{"compound": "bare W(110) slab", "system": "H2O adsorbed on a full inhibitor layer of butanethiol (bound by BuSH → C4H9* + S* + ½ H2; 2.7 per nm²), 1.48 nm² cell, gas at 10 Pa", "method": "transition-state theory on rev-vdW-DF2//r²SCAN+rVV10", "remark": "r2SCAN+rVV10 missed its lab check on layers' densities and losses; includes a rearrangement of the surface", "log10 of the equilibrium fractional coverage by the intact molecule, ignoring reactions (250 °C)": -8.2}
{"compound": "bare Ru(0001) slab", "system": "H2 adsorbed, 1.01 nm² cell, gas at 10 Pa", "method": "transition-state theory on rev-vdW-DF2//r²SCAN+rVV10", "remark": "this method missed its lab check on desorption; the adsorbed molecule has a nearly broken bond", "log10 of the equilibrium fractional coverage by the intact molecule, ignoring reactions (250 °C)": -5.0}
{"compound": "amorphous Si3N4 with surface densities of 4.3 NH2 and 4.3 NH per nm²", "system": "Mo(CO)6 adsorbed on a full inhibitor layer of acetic acid (bound by AcOH + NH2* → C2H3O2* + NH3; 4.3 per nm²), less one molecule per cell,, 1.16 nm² cell, gas at 10 Pa", "method": "transition-state theory on r²SCAN+rVV10", "remark": "not checked against measurements; one patch of a glass that a learned potential made; the slab has a lower form; with estimated vibrations", "log10 of the equilibrium fractional coverage by the intact molecule, ignoring reactions (250 °C)": -7.3}
{"compound": "amorphous Al2O3 with 7.2 OH/nm²", "system": "H2 adsorbed on a full inhibitor layer of iodoethane (bound by EtI + H* → C2H5* + HI; 4.5 per nm²), 1.11 nm² cell, gas at 10 Pa", "method": "transition-state theory on ωB97M-V//r²SCAN+rVV10", "remark": "r2SCAN+rVV10 missed its lab check on layers' densities and losses; one patch of a glass that a learned potential made; the slab has a lower form", "log10 of the equilibrium fractional coverage by the intact molecule, ignoring reactions (250 °C)": -7.4}
{"compound": "amorphous SiO2 with 4.1 OH per nm²", "system": "methoxo(methyl)bis(methylcyclopentadienyl)hafnium adsorbed on a full inhibitor layer of trimethoxy(propyl)silane (bound by Si(nPr)(OMe)3 + H* → SiC5H13O2* + CH4O; 2.8 per nm²), 1.45 nm² cell, gas at 10 Pa", "method": "transition-state theory on ωB97M-V//r²SCAN+rVV10", "remark": "not checked against measurements; one patch of a glass that a learned potential made; the slab has a lower form; with estimated vibrations", "log10 of the equilibrium fractional coverage by the intact molecule, ignoring reactions (250 °C)": -7.9}
{"compound": "aminated m-HfO2(001) with 3.8 bridging NH2/nm² and 3.8 bridging OH/nm²", "system": "(dimethylamino)trimethylsilane adsorbed, 1.06 nm² cell, gas at 10 Pa", "method": "transition-state theory on rev-vdW-DF2//r²SCAN+rVV10", "remark": "not checked against measurements; the slab has a lower form", "log10 of the equilibrium fractional coverage by the intact molecule, ignoring reactions (250 °C)": -8.4}
{"compound": "bare Cu(111) slab", "system": "(cyclopentadienyl)tris(dimethylamido)hafnium adsorbed on a full inhibitor layer of acetic acid (bound by AcOH → C2H3O2* + ½ H2; 6.7 per nm²), 1.48 nm² cell, gas at 10 Pa", "method": "transition-state theory on r²SCAN+rVV10", "remark": "not checked against measurements; with estimated vibrations", "log10 of the equilibrium fractional coverage by the intact molecule, ignoring reactions (250 °C)": -10.7}
{"compound": "hydroxylated monoclinic ZrO2(-111), with 4.5 bridging OH per nm², carrying the product of O-H* + Ru(tmm)(CO)3 → O-Ru(CO)3(tmm·H)*", "system": "H2 adsorbed, 1.33 nm² cell, gas at 10 Pa", "method": "transition-state theory on rev-vdW-DF2//r²SCAN+rVV10", "remark": "not checked against measurements", "log10 of the equilibrium fractional coverage by the intact molecule, ignoring reactions (250 °C)": -8.5}
{"compound": "bare TiN(100)", "system": "tricarbonyl(2,3-dimethylbutadiene)ruthenium adsorbed on a full inhibitor layer of acetylacetone (enol) (bound by Hacac → C5H7O2* + ½ H2; 3.4 per nm²), 1.78 nm² cell, gas at 10 Pa", "method": "transition-state theory on optB88-vdW//r²SCAN+rVV10", "remark": "not checked against measurements; its electronic state is in doubt; with estimated vibrations", "log10 of the equilibrium fractional coverage by the intact molecule, ignoring reactions (250 °C)": -9.2}
{"compound": "bare Mo(110) slab", "system": "butylphosphonic acid adsorbed, 1.12 nm² cell, gas at 10 Pa", "method": "transition-state theory on optB88-vdW//r²SCAN+rVV10", "remark": "not checked against measurements", "log10 of the equilibrium fractional coverage by the intact molecule, ignoring reactions (250 °C)": 0.0}
{"compound": "amorphous Ta2O5 with 4.7 OH per nm²", "system": "H2O adsorbed on a full inhibitor layer of aniline (bound by aniline + OH* → C6H6N* + H2O; 3.9 per nm²), 1.27 nm² cell, gas at 10 Pa", "method": "transition-state theory on HSE06-D3(BJ)//r²SCAN+rVV10", "remark": "r2SCAN+rVV10 missed its lab check on layers' densities and losses; one patch of a glass that a learned potential made; the slab has a lower form", "log10 of the equilibrium fractional coverage by the intact molecule, ignoring reactions (250 °C)": -4.9}
{"compound": "Cu2O(100) with 5.6 bridging OH per nm² (a model of copper's native oxide)", "system": "butylphosphonic acid adsorbed, 1.43 nm² cell, gas at 10 Pa", "method": "transition-state theory on optB88-vdW//r²SCAN+rVV10", "remark": "not checked against measurements", "log10 of the equilibrium fractional coverage by the intact molecule, ignoring reactions (250 °C)": -1.8}